Calculations on Mo<sub>2</sub>CdCaO<sub>8</sub> (#82) with DFT (LDA) (remark: doubtful) yield a hole mass (harmonic mean over directions) of 2.258 m_e. With r²SCAN+D3(BJ), we obtain for C<sub>6</sub>Cl<sub>4</sub>S<sub>4</sub> (#14) (+2.4% strain applied along the [001] axis) a hole mass (harmonic mean over directions) of 2.778 m_e, an energy relative to the unstrained cell of 0.014 meV/atom and a uniaxial stress, positive in tension of 0.052 GPa. With DFT-r2SCAN, we obtain for BiMg<sub>2</sub>KCsSb (#39) a hole mass (harmonic mean over directions) of 0.477 m_e. Calculations on brookite TiO<sub>2</sub> (+1.5% strain applied along the [100] axis) with DFT-r2SCAN yield a hole mass (harmonic mean over directions) of 1.570 m_e, an energy relative to the unstrained cell of 1.439 meV/atom and a uniaxial stress, positive in tension of 3.085 GPa. In experiments on unstrained TiO2 (anatase, I41/amd), the hole mass is 0.8 m_e (298 K). Calculations on PCl2 (P-1) with rev-vdW-DF2 yield a hole mass (harmonic mean over directions) of 1.291 m_e. With rev-vdW-DF2, we obtain for Hg<sub>2</sub>MgS<sub>2</sub>Se (#5) a hole mass (harmonic mean over directions) of 0.637 m_e. Calculations on wolframite-type MoMgO<sub>4</sub> with AM05 yield a hole mass (harmonic mean over directions) of 2.912 m_e. With SCAN+rVV10, we obtain for BiGaSeO6 (P312) a hole mass (harmonic mean over directions) of 0.558 m_e. Calculations on Al<sub>5</sub>InP<sub>2</sub>As<sub>4</sub> (#156) ((0001) in-plane biaxial strain of -1.5%) with DFT-PBEsol yield a hole mass (harmonic mean over directions) of 0.264 m_e, a median energy of the optical transitions of 4.308 eV, an energy relative to the unstrained cell of 5.244 meV/atom and a mean in-plane stress, positive in tension of -2.475 GPa. Calculations on B6P5Sb (Cm) with mTASK yield a hole mass (harmonic mean over directions) of 0.248 m_e. Calculations on Fe<sub>2</sub>P<sub>2</sub>O<sub>7</sub> (#12) (uniaxially strained by +1% along [010], zero transverse strain) with DFT-PBEsol (remark: doubtful: the gap is so narrow that the bands may be inverted) yield a hole mass (harmonic mean over directions) of 5.186 m_e. With r²SCAN+D4, we obtain for gamma-MgH2 (Pbcn) (+1.6% uniaxial strain along [010]) a hole mass (harmonic mean over directions) of 1.246 m_e, an energy relative to the unstrained cell of 0.533 meV/atom and a uniaxial stress, positive in tension of 1.247 GPa. Calculations on 2H-WTe<sub>2</sub> with rev-vdW-DF2 (remark: doubtful) yield a hole mass (harmonic mean over directions) of 0.478 m_e. Calculations on AlScLu<sub>2</sub>O<sub>6</sub> (#12) with DFT-PBEsol yield a hole mass (harmonic mean over directions) of 1.200 m_e. Calculations on Zn<sub>3</sub>Cd<sub>2</sub>Te<sub>5</sub> (#119) with revTPSS yield a hole mass (harmonic mean over directions) of 0.200 m_e. Calculations on PbCa<sub>2</sub>Br<sub>6</sub> (#162) with PBEsol+D3(BJ) yield a hole mass (harmonic mean over directions) of 0.784 m_e, a shear modulus (Hill average) of 10.46 GPa, a Young's modulus (Hill average) of 27.25 GPa, an elastic constant C11 of 42.43 GPa and an elastic constant C12 of 14.09 GPa. With DFT-r2SCAN, we obtain for SnCa<sub>2</sub>Sr<sub>4</sub>GeS<sub>8</sub> (#12) a hole mass (harmonic mean over directions) of 0.735 m_e. Calculations on pyrite-type PtN<sub>2</sub> with vdW-DF-cx yield a hole mass (harmonic mean over directions) of 0.279 m_e. Calculations on CO<sub>2</sub>-III (P = 2 GPa) with r²SCAN+D3(BJ) yield a hole mass (harmonic mean over directions) of 2.326 m_e. Calculations on Li2HgSnSSe3 (Cm) with DFT-r2SCAN yield a hole mass (harmonic mean over directions) of 0.459 m_e. With LAK, we obtain for AlLiSiGeO<sub>6</sub> (#3) ((010) in-plane biaxial strain of +0.5%) a hole mass (harmonic mean over directions) of 2.474 m_e, an energy relative to the unstrained cell of 0.227 meV/atom and a mean in-plane stress, positive in tension of 0.608 GPa. Calculations on InHgBr<sub>4</sub> (#2) (cell parameters taken from HgGaBr<sub>4</sub>) with r²SCAN+D3(BJ) yield a hole mass (harmonic mean over directions) of 1.145 m_e. Calculations on Ba2CaSb2 (P-3m1) with EV93 yield a hole mass (harmonic mean over directions) of 0.364 m_e. With WC, we obtain for Zn<sub>3</sub>Cd<sub>3</sub>SSe<sub>5</sub> (#156) a hole mass (harmonic mean over directions) of 0.224 m_e.